Computed values

the study of a defect (r2SCAN, against HSE06's band edges, with one trapped carrier's self-interaction removed) gives a nitrogen dopant on an oxygen site in Ga4Sb2O9 [Pbam] a defect formation energy at mid-gap under the most favorable growth conditions of 2.34 eV.